[transition-state theory on optB88-vdW//r2SCAN+rVV10] clean TiN(100) surface, reaction [C2H4S2]H* + MoO2Cl2 → [C2H4S2]MoO2Cl* + HCl at a full inhibitor layer of 1,2-ethanedithiol (bound by ethanedithiol → C2H5S2* + ½ H2; 3.4 per nm²), cell footprint 1.78 nm², gas pressure set to 10 Pa (remark: not checked against measurements; a higher saddle may lie on the way; an unconfirmed saddle; the reference layer relaxed to a lower form; with estimated vibrations): Ea(from adsorbed state, 400 °C) in the Arrhenius rate law = 0.87 eV, log10 k_fwd (k_fwd in s⁻¹, adsorbed reactant) at 400 °C = 6.7, log10 of the reactive uptake coefficient at 400 °C = -0.1
[r2SCAN+rVV10] clean (110) surface of tungsten, reaction MoCl5 → MoCl5* (between the inhibitors) at a full inhibitor layer of FC6H4NH2 (bound by FC6H4NH2 → C6H5NF* + ½ H2; 2.7 per nm²), surface cell area 1.48 nm² (remark: not checked against measurements; the adsorbed precursor is ionized, so this holds only at about one per cell; the inhibitors move aside, over an unknown barrier; the top may be a constrained point on the way into the layer): ΔE‡ (from the adsorbed state) = 1.48 eV
[optB88-vdW//r2SCAN+rVV10] clean (0001) surface of ruthenium, dicarbonyl(cyclopentadienyl)cobalt adsorbed on a full inhibitor layer of acetic acid (bound by AcOH → C2H3O2* + ½ H2; 7.6 per nm²), surface cell area 1.57 nm² (remark: not checked against measurements): molecular ΔE_ads (negative for binding) = -0.57 eV
[rev-vdW-DF2//r2SCAN+rVV10] NH₂-terminated α-cristobalite SiO₂(101) (4.9 NH₂/nm²), reaction N-H* + Hf(MeCp)2Me(OMe) → N-Hf(MeCp)2(OMe)* + CH4 (Hf(MeCp)2Me(OMe) = methoxo(methyl)bis(methylcyclopentadienyl)hafnium), surface cell area 1.63 nm² (remark: not checked against measurements; the slab has a lower form; the surface is metastable, as it has a lower form): adsorbed-product state energy with respect to the isolated reactants = -1.65 eV, reaction energy from the separated reactants to the separated products = -1.43 eV, desorption energy of the gaseous by-product = 0.22 eV
[transition-state theory on rev-vdW-DF2//r2SCAN+rVV10] amorphous HfO₂ with 6.7×10¹⁴ OH/cm², reaction O-H* + Hf(OiPr)4 → O-Hf(OiPr)3* + iPrOH (Hf(OiPr)4 = tetraisopropoxohafnium) at a full inhibitor layer of bis(dimethylamino)dimethylsilane (bound by SiMe2(NMe2)2 + H* → SiC4H12N* + C2H7N; 1.7 per nm²), less one molecule per cell,, cell footprint 1.19 nm², gas pressure set to 10 Pa (remark: not checked against measurements; crowded by its periodic images; one patch of a glass that a learned potential made; with estimated vibrations): Ea(from adsorbed state, 250 °C) in the Arrhenius rate law = 0.32 eV, log10 k_fwd (k_fwd in s⁻¹, adsorbed reactant) at 250 °C = 10.0
[transition-state theory on r2SCAN+rVV10] amorphous Al2O3 with 7.2 OH per nm², reaction [C5H7O2]* + MoO2Cl2 → Cl* + [C5H7O2]MoO2Cl* at a full inhibitor layer of acetylacetone (enol) (bound by Hacac + OH* → C5H7O2* + H2O; 3.6 per nm²), less one molecule per cell,, 1.11 nm² cell, gas at 10 Pa (remark: not checked against measurements; a surface atom is drawn up, over an unknown barrier; from a constrained structure, not a true saddle; one patch of a glass that a learned potential made; the slab has a lower form; the top may be a constrained point on the way into the layer; with estimated vibrations): log10 of the pre-exponential factor for the reaction from the adsorbed state in s⁻¹ at 400 °C = 11.3
[transition-state theory on r2SCAN+rVV10] bare C54-TiSi₂(001) slab, (benzene)(1,3-cyclohexadiene)ruthenium adsorbed, cell footprint 1.57 nm², gas pressure set to 10 Pa (remark: not checked against measurements; the adsorbed molecule has a nearly broken bond; the slab has a lower form): base-10 logarithm of the equilibrium fractional coverage of the intact adsorbate at 250 °C, without reactions = 0.0
[r2SCAN+rVV10] clean (111) surface of copper, reaction HfCl4 → HfCl3* + Cl* at a full inhibitor layer of p-toluidine (bound by toluidine → C7H8N* + ½ H2; 4.0 per nm²), surface cell area 1.48 nm² (remark: not checked against measurements; the inhibitors move aside, over an unknown barrier): adsorbed-product state energy with respect to the isolated reactants = -0.14 eV